Calculated properties

With LAK on r2SCAN geometries, we obtain for an In atom (bonded to 6 O; 3.56 Å from the defect) at an O vacancy (charge +2; the missing O was bonded to 3 In and 2 Zn; nearest metals In at 2.3 Å, Zn at 2.5 Å, In at 2.5 Å, Zn at 2.5 Å and In at 2.6 Å) in a-In–Ga–Zn–O with cation ratio In:Ga:Zn = 4:1:1 (remark: such values missed their lab check, which had only other elements; a learned potential made the glass; includes a lasting rearrangement of the glass) a C_Q(¹¹⁵In) of 90 MHz. With rev-vdW-DF2, we obtain for rhodium adatom on rhodium(100) a net Bader charge of the adsorbate of -0.02 e, an adsorption-induced work function change at a coverage of one adsorbate per 1.16 nm² of -0.25 eV and a largest harmonic frequency of the adsorbed species of 177 cm⁻¹. Calculations on the etch step CF4(g) → CF3 (on 1 Al and 1 O) + F (on 1 Al) (CF4 breaking its C-F bond) on bare a-Al2O3 (1.11 nm² cell) with r2SCAN+rVV10 (remark: not checked against measurements; one patch of a glass that a learned potential made) yield a forward barrier from the adsorbed state of 1.44 eV, a transition-state energy relative to the separated reactants of 1.11 eV, an E_a (reverse) of 3.62 eV and an overall barrier height (largest energy of any state relative to any preceding state) of 1.44 eV. With r2SCAN+rVV10, we obtain for the etch step (*Ge)2(*GeH)Ge(OH) + H2O(g) + H2O(g) → (*Ge)(*GeH)Ge(OH)2 + *GeH + H2O(g) (H2O breaking the Ge-Ge back bond, with a second H2O as the proton's relay) on germanium (100)-(2×1) surface whose dimers each carry one OH and one H, with OH always on the same side of the row (at the Ge that starts bonded to O at 1.80, Ge at 2.44, Ge at 2.45 and Ge at 2.52 Å, whose 2.45 Å bond breaks, 1.28 nm² cell) (remark: its k-points omit Γ, so the gap may be too wide) a highest occupied level of the slab relative to the vacuum level before reaction of -5.08 eV, an E_LUMO − E_vac of the slab before reaction of -3.68 eV and a highest occupied energy level of the slab relative to vacuum after the reaction step and removal of any gaseous product of -5.11 eV.